{"formula": "Sb3Te2Se2", "sg": "C2/m", "case": "(010) surface, 10.7 Å film", "xc": "r2SCAN+D3(BJ)-ATM", "density of states within about 0.2 eV of the Fermi level [states/eV per atom]": 0.267}
{"formula": "SrMgCu2", "sg": "P63/mmc", "case": "neutral Cu(Mg), 32-atom cell, μi = μi(pure element)", "xc": "GGA-PBEsol", "defect formation energy [eV]": 0.19}
{"formula": "Ti4Co3Pt", "sg": "C2/m", "xc": "GGA-PBEsol", "remark": "doubtful: the cells may differ in a second way, such as a distortion that only some of them made, so their differences needn't come from the stated change", "net moment [μB per atom]": 0.06}
{"formula": "Li5CrCl8", "sg": "Cmmm", "case": "neutral Va(Cl) (next to 5 Li), 28-atom cell, μi = μi(pure element)", "xc": "GGA-PBEsol", "defect formation energy [eV]": 2.91}
{"formula": "Y3CuSiS7", "sg": "P63", "case": "Cl(S) (site 1 of 3), 1/28 substitution", "xc": "r²SCAN", "lattice constant a [Å]": 9.980, "lattice constant c [Å]": 5.622, "mean distance from the doped site to its nearest neighbour [Å]": 2.141, "change in volume per atom [%]": 0.449}
{"formula": "LuAg5", "sg": "C2/m", "xc": "AM05", "remark": "doubtful: it includes the strain energy of another functional's geometry", "energy of formation [eV per atom]": -0.11}
{"formula": "VCo3", "sg": "Pm-3m", "case": "Re substituting for V, 1 in 8", "xc": "r²SCAN", "substitution energy [eV]": 0.86}
{"formula": "Zr2Fe2Cu", "sg": "C2/c", "xc": "GGA-PBEsol", "density of states within about 0.4 eV of the Fermi level [states/eV per atom]": 1.122}
{"formula": "Cu2ZnSiSTe3", "sg": "Cm", "xc": "GGA-PBEsol", "calculated widest gap near the Fermi level [eV]": 0.249, "calculated gap between filled and empty levels [eV]": 0.249}
{"formula": "ZnVF5", "sg": "C2/c", "case": "neutral Zn(i), 28-atom supercell", "xc": "GGA-PBEsol", "net spin moment of the cell [μB]": 10, "largest spin moment on one atom [μB]": 2.007}
{"formula": "CaCu4P2", "sg": "R-3m", "xc": "r²SCAN", "lattice constant a [Å]": 3.994, "lattice constant c [Å]": 22.37}
{"formula": "Nb2IrRh", "sg": "P4/mmm", "case": "neutral Rh-on-Ir antisite, 32-atom cell", "xc": "r²SCAN", "mean outward shift of the defect site's first shell of neighbours [Å]": 0.005, "largest shift of a host atom [Å]": 0.039}